DFT results

Re-doped Σ5 (310)[001] symmetric tilt grain boundary of bcc W, area per solute atom of 0.79 nm² | r²SCAN (remark: this method missed its lab check) | ΔE_seg for the most stable segregation site, bulk W substitutional reference (negative = attractive): -0.40 eV